Computed values

crystal; system; method; result
gaseous Mg(NCO)2; name: bis(isocyanato)magnesium; ωB97X-D3(BJ); "Mg-N distance (center to ligand) 1.866 Å; N-Mg-N angle 180 degrees"
gaseous Mg(NMe2)2; -; PBE0-D3(BJ); "Mg-N distance (centre to ligand) 1.894 Å; intrinsic atomic orbital charge on the central Mg 1.62 e; Bader charge on the central Mg 1.68 e"
gaseous Mg(NH2); name: amidomagnesium; ωB97X-D3(BJ); Mg-N distance 1.900 Å
gaseous Mg(NEtMe)2; -; PBE0-D3(BJ); "Mg-N distance (centre to ligand) 1.904 Å; intrinsic atomic orbital charge on the central Mg 1.59 e; Bader charge on the central Mg 1.68 e"